First-principles data

r2SCAN run on Zr2Ti4Ga3N3 in C2/c finished: cell volume per atom = 14 Å3/atom
r2SCAN run on CaAu2O4 in I41/a finished: magnitude of e²qQ/h at the O site = 8.85 MHz, highest-frequency O NQR line = 2.51 MHz